Computed values

According to r2SCAN, C40 tantalum digermanide has a modulus of elasticity in shear of 116 GPa, a Young modulus of 282 GPa, a lateral contraction ratio ν of 0.21, a mass density of 11.3 g/cm^3, a modulus of hydrostatic compression of 162 GPa and an elastic anisotropy (universal index) of 0.11. Experimentally, TaGe2 (P6422) has a density of 11.28 g/cm³ (CrSi2 type, pycnometric).